DFT results

[r2SCAN+rVV10] rhombohedral FrCmSe₂ (space group #166): electron density-of-states effective mass = 0.87 m_e, effective conduction band density of states (300 K) = 2e+19 per cm³, energy distance to the next-lowest conduction band with the same spin orientation = 0.30 eV, effective mass (holes) = 0.91 m_e, valence-band density-of-states effective mass = 1.5 m_e, 300 K effective density of valence-band states N_V = 4.8e+19 per cm³
[r²SCAN] Cu2MgV2O8 (space group P21/c): electron density-of-states effective mass = 14 m_e, effective conduction band density of states (300 K) = 1.3e+21 per cm³, energy distance to the next-lowest conduction band with the same spin orientation = 0.00 eV, effective mass (holes) = 10 m_e, valence-band density-of-states effective mass = 6.6 m_e, 300 K effective density of valence-band states N_V = 4.2e+20 per cm³
[r2SCAN+rVV10] tetragonal Ac₂NTeF (space group #119): electron density-of-states effective mass = 0.63 m_e, effective conduction band density of states (300 K) = 1.2e+19 per cm³, energy separation between the two lowest conduction bands = 0.29 eV, effective mass (holes) = 1.3 m_e, valence-band density-of-states effective mass = 3.0 m_e, 300 K effective density of valence-band states N_V = 1.3e+20 per cm³
[r2SCAN+rVV10] FrRbBr2 (space group R-3m): electron density-of-states effective mass = 0.36 m_e, effective conduction band density of states (300 K) = 5.4e+18 per cm³, energy separation between the two lowest conduction bands = 2.07 eV, effective mass (holes) = 4.0 m_e, valence-band density-of-states effective mass = 9.6 m_e, 300 K effective density of valence-band states N_V = 7.4e+20 per cm³
[r2SCAN+rVV10] hexagonal W₂MoTe₄Se₂ (space group #187): electron density-of-states effective mass = 1.5 m_e, effective conduction band density of states (300 K) = 4.4e+19 per cm³, energy separation between the two lowest conduction bands = 1.14 eV, effective mass (holes) = 0.76 m_e, valence-band density-of-states effective mass = 1.4 m_e, 300 K effective density of valence-band states N_V = 4.1e+19 per cm³
[r2SCAN+U] BaDyFe2O5 (space group Pmma): electron density-of-states effective mass = 1.3 m_e, effective conduction band density of states (300 K) = 3.6e+19 per cm³, energy distance to the next-lowest conduction band with the same spin orientation = 0.29 eV, effective mass (holes) = 8.7 m_e, valence-band density-of-states effective mass = 13 m_e, 300 K effective density of valence-band states N_V = 1.2e+21 per cm³
[r²SCAN] monoclinic Na₃Tl(PO₄)₂ (space group #12): electron density-of-states effective mass = 0.80 m_e, effective conduction band density of states (300 K) = 1.8e+19 per cm³, energy separation between the two lowest conduction bands = 4.24 eV, effective mass (holes) = 2.3 m_e, valence-band density-of-states effective mass = 2.4 m_e, 300 K effective density of valence-band states N_V = 9.5e+19 per cm³
[r²SCAN] 3R-YCuO₂: electron density-of-states effective mass = 1.6 m_e, effective conduction band density of states (300 K) = 5.3e+19 per cm³, energy separation between the two lowest conduction bands = 1.64 eV, effective mass (holes) = 3.2 m_e, valence-band density-of-states effective mass = 13 m_e, 300 K effective density of valence-band states N_V = 1.2e+21 per cm³
[r2SCAN+U] monoclinic Na₆NiO₄ (space group #9): electron density-of-states effective mass = 0.23 m_e, effective conduction band density of states (300 K) = 2.7e+18 per cm³, energy distance to the next-lowest conduction band with the same spin orientation = 1.05 eV, energy separation to the opposite-spin conduction band minimum = 0.09 eV, effective mass (holes) = 7.9 m_e, valence-band density-of-states effective mass = 7.0 m_e
[r²SCAN] Sr3CdPdO6 (space group R-3c): electron density-of-states effective mass = 8.0 m_e, effective conduction band density of states (300 K) = 5.7e+20 per cm³, energy separation between the two lowest conduction bands = 0.00 eV, effective mass (holes) = 2.3 m_e, valence-band density-of-states effective mass = 5.0 m_e, 300 K effective density of valence-band states N_V = 2.8e+20 per cm³
[r2SCAN+rVV10] RbCaGeBr5 (space group C2/c): electron density-of-states effective mass = 2.7 m_e, effective conduction band density of states (300 K) = 1.1e+20 per cm³, energy separation between the two lowest conduction bands = 0.03 eV, effective mass (holes) = 1.3 m_e, valence-band density-of-states effective mass = 3.9 m_e, 300 K effective density of valence-band states N_V = 1.9e+20 per cm³
[r2SCAN+rVV10] monoclinic K₂ThBr₆ (space group #14): electron density-of-states effective mass = 26 m_e, effective conduction band density of states (300 K) = 3.4e+21 per cm³, energy separation between the two lowest conduction bands = 0.00 eV, effective mass (holes) = 7.2 m_e, valence-band density-of-states effective mass = 14 m_e, 300 K effective density of valence-band states N_V = 1.3e+21 per cm³
[r2SCAN+rVV10] monoclinic K₃TbCl₆ (space group #14): electron density-of-states effective mass = 10 m_e, effective conduction band density of states (300 K) = 8e+20 per cm³, energy separation between the two lowest conduction bands = 0.00 eV, effective mass (holes) = 16 m_e, valence-band density-of-states effective mass = 20 m_e, 300 K effective density of valence-band states N_V = 2.3e+21 per cm³
[r²SCAN] triclinic Ba₃Ga₃N₅ (space group #2): electron density-of-states effective mass = 0.25 m_e, effective conduction band density of states (300 K) = 3.2e+18 per cm³, energy separation between the two lowest conduction bands = 0.95 eV, effective mass (holes) = 1.8 m_e, valence-band density-of-states effective mass = 2.5 m_e, 300 K effective density of valence-band states N_V = 1e+20 per cm³
[r2SCAN+rVV10] monoclinic LiLaIn₂Cl₆ (space group #12): electron density-of-states effective mass = 0.60 m_e, effective conduction band density of states (300 K) = 1.2e+19 per cm³, energy separation between the two lowest conduction bands = 0.56 eV, effective mass (holes) = 2.0 m_e, valence-band density-of-states effective mass = 3.8 m_e, 300 K effective density of valence-band states N_V = 1.8e+20 per cm³
[r²SCAN] trigonal PbMgCr₂O₈ (space group #164): electron density-of-states effective mass = 3.8 m_e, effective conduction band density of states (300 K) = 1.8e+20 per cm³, energy separation between the two lowest conduction bands = 0.00 eV, effective mass (holes) = 2.3 m_e, valence-band density-of-states effective mass = 4.1 m_e, 300 K effective density of valence-band states N_V = 2e+20 per cm³